a-Ga2O3, O atom (bonded to 3 Ga; to 2 Ga without the defect; 3.14 Å from the defect) at an O vacancy (charge 0; the missing O was bonded to 3 Ga; nearest metals Ga at 1.4 Å, Ga at 1.7 Å, Ga at 2.3 Å, Ga at 3.0 Å and Ga at 3.6 Å); LAK on r2SCAN geometries (remark: such values missed their lab check; a learned potential made the glass); ¹⁷O quadrupole coupling constant (C_Q) 4.49 MHz
adsorbed I atom on the Si-terminated Mo3Si(110) surface precovered with 3.0 CO/nm², 1.35 nm² cell; rev-vdW-DF2 (remark: this method missed its lab check on clean surfaces); adsorption energy, with more negative values meaning stronger binding -2.63 eV; change in adsorption energy relative to the clean surface (positive = weaker binding) -0.07 eV
m-HfO2(-111) surface, modified from bare by replacing O with 2 Cl (0.8 nm⁻²), recoil ejection of HfCl from the surface, kick along the outward normal to the group HfCl as a whole with ligands that it shared with its neighbours, which has 6 Hf-O and 1 Cl-Hf bonds to the surface and whose Hf lies 2.45 Å below the highest atom, 1.31 nm² cell at 0 K; PBEsol on r2SCAN geometries (remark: not checked against measurements); ΔE for removal of neutral HfCl to infinity (all atoms frozen) 21.51 eV
clean Ni(111), ordered monolayer of the thiol C12H26S (R-SH → RS* + ½ H2, R = dodecyl), 4.81 molecules per nm², 1 per cell; rev-vdW-DF2; count of tail torsion angles in the gauche state 0 per cell; average number of bonds anchoring the adsorbate to the surface 3 per molecule; average adsorbate–substrate bond length d(S–Ni) 2.37 Å
tetragonal (P42/nmc) HfO2 co-doped with 6.25 at.% Ca and 12.5 at.% Nb (cation basis), stress-free, one quasi-random Hf26Nb4Ca2O64 cell; LDA (remark: not checked against measurements; the tetragonal cell is distorted, and is tetragonal only on average; the cell is held, and may deform if free); mean electronic dielectric constant 5.37
indium zinc oxide (amorphous, 2 In per 1 Zn), O atom (bonded to 4 In; 2.85 Å from the defect) at an O vacancy holding two H (charge 0; as two H on metals; the missing O was bonded to 3 In and 1 Zn; nearest metals In at 2.0 Å, In at 2.1 Å, In at 2.4 Å, Zn at 2.7 Å and In at 3.3 Å); r2SCAN (remark: not checked against measurements; a learned potential made the glass; with the core hole its sign may differ); O 1s XPS binding energy shift (initial-state approximation) referenced to the mean of all O sites in the defect-free film -0.12 eV; initial-state ΔBE(O 1s) vs. the same atom without the defect 0.09 eV
Si-H bond scission in Si(OSiH3)(SiH3)2-H by water, helped by H3PO4, in aqueous solution (cluster model of native silicon oxide), 3 further explicit waters, etchant at 1 mol/L, associative path; LC-ωPBE-D3(BJ)/SMD//B3LYP-D4 (remark: this method missed its lab check); activation free energy at 25 °C (largest rise from the reactants or any earlier minimum) 97.8 kJ/mol; log10 of the pseudo-first-order Eyring rate constant per bond in s⁻¹ at 25 °C and 1 mol/L etchant -4.3
scission of the Si-N bond of Si(NH2)(OH)2-NH2 (a Si3N4 model cluster) by H2F3⁻ in aqueous solution, 3 further explicit waters, etchant at 1 mol/L, associative path; r2SCAN-D4/SMD//B3LYP-D4 (remark: this method missed its lab check; the change with temperature is unreliable; ωB97M-V's Si-N barriers are far below those from measured etch rates); log10 of the pseudo-first-order Eyring rate constant per bond in s⁻¹ at 80 °C and 1 mol/L etchant 7.7
GeO2 on (001) germanium, Ge atom (bonded to 4 O at 1.74 to 1.76 Å; 5.4 Å into the amorphous GeO2 from the interface) in a stack; HSE06 ΔSCF (remark: atoms' shifts narrowly missed their lab check; one small model of the interface; includes this model's interface dipole); Ge 2p CLS vs. mean BE inside the Ge 2.34 eV
orthorhombic zirconium disilicide (Cmcm), Nb_i; PBEsol on r2SCAN geometries (remark: not checked against measurements); dissolution energy of Nb, referenced to bulk Nb 2.74 eV
Ti (P63/mmc), free-standing 0.51 nm thick (10-10) film, 4 atomic layers, both faces Ti-terminated and cut 0.85 Å above the next layer; PBEsol on rescaled r2SCAN geometries (remark: this method missed its lab check on elements' work functions); work function 3.89 eV
single interstitial Ir atom in a-Si2N2O, charge +2, mean over cells' lowest sites; r2SCAN (remark: a learned potential made the glass; the guest binds to a flaw of the glass in some cells); Bader charge on the Ir atom 0.40 e; total magnetic moment 1 Bohr magnetons